Computed values

According to r2SCAN with HSE06 band edges, O vacancy in CaAlSiO4F (C2/c) (site 8f at 0.2 0.43 0.91) (remark: further charges may be stable) has an emission width at 300 K (electron capture at charge +1) of 0.86 eV.

According to r²SCAN, migration of the As_Si–V_Si pair in silicon carbide (F-43m, #216) (3C, q = 0, unpaired electrons: 1) has a migration barrier (in all three dimensions) of 4.34 eV and a top of the highest hop in which the guest moves of 4.34 eV.

According to r²SCAN, the dilute limit of V doping in NiPd2Te2 (Ibam, #72) (remark: it replaces Pd) has a heat of solution at saturation of 0.34 eV, a change of volume of 0.9 Å³ per solute atom and a solute moment of 1.9 μB.

At the r²SCAN level, a neutral O vacancy in Na2Zn2O3 (P43212) (site 8b at 0.01 0.74 0.59, O-rich) shows a formation energy of 4.1 eV.

According to PBE0, a hydrogen–hydrogen defect pair (H_i–H_i) in cubic scandium oxide has a transition level above valence band (+2/0) of 3.83 eV and a transition level above valence band (0/-2) of 4.47 eV.

At the r2SCAN+rVV10 level, a (011)-oriented surface of Ba4Fe3Se10 (P21/c, #14) (terminated by Ba over Se) shows a tensile surface stress averaged over directions of 0.4 N/m.

At the r²SCAN level, a (110)-oriented surface of CsCl-type OsAl (terminated by OsAl over OsAl) shows a work function of 4.9 eV.

According to r2SCAN with HSE06 band edges, aluminum on the magnesium site (Al_Mg) in BiMgVO5 (P21/c, #14) (in the growth that favours it most) (remark: further charges may be stable) has a formation energy with Fermi level in mid gap of -0.18 eV.

At the DD-RSH-CAM level, the silver self-interstitial (Ag_i) in Ag10Si3S11 (P-1, #2) shows a transition level above valence band (+1/0) of 2.39 eV and a transition level below conduction band (+1/0) of 0.03 eV.

According to r2SCAN+rVV10, the (010) surface of Sr2YGaTe5 (Cmc21) (ending in YTe over Te, from the bulk band edges) has an electron affinity of 4.3 eV.

At the r2SCAN with HSE06 band edges level, hydrogen in an interstitial position (H_i) in 4M-yttrium fluoroselenide (in the growth that favours it most) shows a formation energy with Fermi level at valence band top (charge +1) of 0.32 eV, a formation energy with Fermi level at valence band top (charge 0) of 2.73 eV, a formation energy with Fermi level at valence band top (charge -1) of 3.62 eV, a formation energy with Fermi level at valence band top (charge -2) of 6.91 eV and a formation energy with Fermi level at valence band top (charge -3) of 10.65 eV.

According to r²SCAN, B on Si's site next to C on Si's site in β-Si3N4 (P63/m) (remark: some electrons of B_Si–C_Si(-4) may be the host's own; B_Si–C_Si(-4) may not be converged) has a binding energy (positive if they attract) (B_Si(-1) + C_Si(-3) → B_Si–C_Si(-4)) of -0.72 eV.

At the r²SCAN level, a (100)-oriented surface of orthorhombic perovskite barium titanate (terminated by a half layer of BaO over TiO2, from the bulk band edges) shows an electron affinity of 1.4 eV. As measured, BaTiO3 (phase not stated) has an electron affinity of 3.82 eV (conduction band minimum relative to vacuum).

According to r²SCAN, a (110)-oriented surface of C15 GdMg2 (terminated by a half layer of Mg over GdMg) has a surface energy of 1.0 J/m2.

At the r2SCAN with HSE06 band edges level, a vacancy on the molybdenum sublattice (VMo) in Nb2MoO8 (P1, #1) shows a unpaired electrons (charge +2) of 0.00, a unpaired electrons (charge +1) of 1, a unpaired electrons (charge 0) of 0.00, a unpaired electrons (charge -1) of 1, a unpaired electrons (charge -2) of 2 and a unpaired electrons (charge -6) of 0.00.

At the r²SCAN level, a (110)-oriented surface of CuHg2InS4 (Pmn21, #31) (terminated by CuS over HgS) shows a surface energy of 0.2 J/m2.